Computed values

DFT-r2SCAN run on Ta4AuZnC2 (P-6m2) finished: mean Bader effective charge Q_B of Ta = 1.46 e, mean Bader effective charge Q_B of Au = -1.11 e, mean Bader effective charge Q_B of Zn = -0.61 e, mean Bader effective charge Q_B of C = -2.07 e